DFT results

Compound & System & Functional & Remark & Mean energy of the second-lowest Ce f level in the conduction band (above the valence band edge) [eV] & Bottom of the second-lowest Ce f level in the conduction band (above the valence band edge) [eV] & Top of the second-lowest Ce f level in the conduction band (above the valence band edge) [eV] & Filling of the second-lowest Ce f level in the conduction band [%] & Share on Ce of the second-lowest Ce f level in the conduction band [%] \\
\hline
SnO2 (P42/mnm) with Ce on 2.08% of the Sn sites (5.7×10²⁰ cm⁻³) & periodic array of neutral dopants, at the undoped r2SCAN lattice, no spin-orbit coupling & LAK on r2SCAN geometries & not checked against measurements & 3.01 & 2.76 & 3.47 & 0.0 & 91 \\
SnO$_{2}$ (space group P42/mnm) with 3.12% of the Sn atoms replaced by Ce (8.6×10²⁰ cm⁻³) & periodic neutral impurities, r2SCAN lattice of the undoped host, spin-orbit coupling neglected & LAK on r2SCAN geometries & not checked against measurements & 3.03 & 2.77 & 3.53 & 0.0 & 91 \\